Computed values

- orthorhombic Na2PdTe2 (space group Cmc21, no. 36): r2SCAN+rVV10 V/N 27 Å3/atom